Task: estimate the DFT-PBEsol result for a neutral vacancy on the Pd sublattice in Mg<sub>3</sub>Pd [No. 185] (calculated in a cell of 24 atoms).
Answer: density of states within about 0.4 eV of the Fermi level 0.425 states/eV per atom

Q: What does LDA+SOC give for neutral antisite Ru on the Al sublattice (next to 4 Al and 4 Ru) in TiRuAl<sub>2</sub> [No. 216] (calculated in a cell of 32 atoms) (remark: doubtful: the moment doesn't fit the electron count, so bands are partly filled on this k-mesh)?
A: The net spin moment of the cell is 3.368 μB, the largest spin moment on one atom is 0.916 μB and the largest orbital moment on one atom, in size is 0.130 μB.

Q: What does DFT-r2SCAN give for the (11-20) surface of CsRbCd<sub>2</sub>P<sub>2</sub> [No. 164] (t<sub>film</sub> = 8.8 Å)?
A: The computed band gap is 1.33 eV.

Task: estimate the DFT-HSE06 result for Rh-site Ru in ScHfIrRh [No. 216] (1 of 8 replaced).
Answer: density of states within about 0.4 eV of the Fermi level 0.496 states/eV per atom

Task: estimate the HSE03 result for Ir<sub>2</sub>Rh<sub>9</sub>Pt [No. 123].
Answer: density of states within about 0.4 eV of the Fermi level 1.006 states/eV per atom

Q: What does CAM-B3LYP give for wurtzite CdS?
A: The computed widest gap near the Fermi level is 4.859 eV and the computed gap between filled and empty levels is 4.859 eV.
Measurements on it find a band gap of 2.42 eV (hexagonal).

Q: What does DFT-PBEsol give for Ti3Nb2Al2C3 [R-3m]?
A: The density of states within about 0.4 eV of the Fermi level is 0.354 states/eV per atom.

Task: estimate the DFT-r2SCAN result for the (010) surface of Li<sub>2</sub>ZrO<sub>3</sub> [No. 65] (t<sub>film</sub> = 19.0 Å).
Answer: electron affinity 2.10 eV

Q: What does vdW-DF-cx give for the (11-20) surface of Ir<sub>2</sub>PdNi [No. 166] (t<sub>film</sub> = 6.7 Å) (remark: doubtful: it includes the strain energy of another functional's geometry)?
A: The surface energy is 3.24 J/m².

Q: What does DFT-r2SCAN give for the (100) surface of V<sub>5</sub>Ru<sub>2</sub> [No. 12] (t<sub>film</sub> = 9.3 Å)?
A: The mean distance to the nearest neighbour is 2.488 Å, the distance between the film's outermost nuclei is 8.376 Å and the shortest distance between two atoms is 2.435 Å.

Q: What does DFT (LDA) give for the (010) surface of Cs4RhO4 [C2/m] (13.2 Å film)?
A: The net moment is 0.16 μB per atom.

Q: What does r²SCAN+D3(BJ) give for a neutral vacancy on the S sublattice (site 8 of 8) in VMo<sub>2</sub>NbS<sub>8</sub> [No. 8] (24 atoms per supercell, pure elements as reference)?
A: The defect formation energy is 2.49 eV.